Calculations on the reaction O-H* + HfCp(NMe2)3 → O-Hf(C5H5)(NMe2)2* + HNMe2 (HfCp(NMe2)3 = (cyclopentadienyl)tris(dimethylamido)hafnium) at a full inhibitor layer of butyltrihydroxysilane (bound by Si(nBu)(OH)3 + H* → SiC4H11O2* + H2O; 2.8 per nm²) on amorphous SiO2 surface with an OH density of 4.1 nm⁻² (1.45 nm² cell, gas at 10 Pa) with transition-state theory on r²SCAN+rVV10 (remark: not checked against measurements; an unconfirmed saddle; one patch of a glass that a learned potential made; the separated products may be too high; the slab has a lower form; with estimated vibrations) yield a base-10 logarithm of the per-site net rate in s⁻¹ at 150 °C, assuming no competing reactions of -9.6, a base-10 logarithm of the per-site net rate in s⁻¹ at 250 °C, assuming no competing reactions of -8.7 and a base-10 logarithm of the per-site net rate in s⁻¹ at 350 °C, assuming no competing reactions of -8.1.